Computed values

formula  space group  theory  states at the Fermi level [per eV per atom]
orthorhombic Cu₃NiY₂  Pmm2  r²SCAN  0.65
MnGe  C2/m  r²SCAN  0.33
TiTa2AlC2  P63/mmc  r²SCAN  0.23
tetragonal Ga₄PdNi₃La₂  P4̄m2  r²SCAN  0.75
rhombohedral AlZn₂CuY₄  R3̄m  r²SCAN  0.71
monoclinic GaPt₂Zr₂  C2/c  r²SCAN  0.85
orthorhombic Al₂Au₂Cu  Pmmn  r²SCAN  0.31
CrCoIr2  Amm2  r²SCAN  0.78
tetragonal AgRhSrAs  P4/nmm  r²SCAN  0.33
Mg2Pd3Cu3  Pmmm  r²SCAN  0.21
Hf4MnPd15  P4/mmm  r²SCAN  0.16
orthorhombic Au₂PtLa₅  Pbam  r²SCAN  1.17
Ti3Rh2Ga3  P-62m  r²SCAN  0.41
Ca2Ir2Pt  Immm  r²SCAN  0.39
orthorhombic Au₄CaGe  Pmma  r²SCAN  0.34
tetragonal Pd₃IrBa₂Sb₄  P4̄m2  r²SCAN  0.57
BaPd2H4  I41/a  r²SCAN  0.21
monoclinic ZnPt₈Ni₂  C2/m  r²SCAN  0.83
Heusler AlZnCu₂  -  r²SCAN  0.17
rhombohedral Mn₃NiNa₃S₈  R3̄m  r²SCAN  0.38
rhombohedral Al₇Ag₂Mg₃  R3̄m  r²SCAN  0.32
cubic SnCuPdSc  F4̄3m  r²SCAN  0.34
cubic HfAg₃F₈  Pm3̄m  r²SCAN  0.70
orthorhombic Sn₃InCa₂  Cmmm  r²SCAN  0.44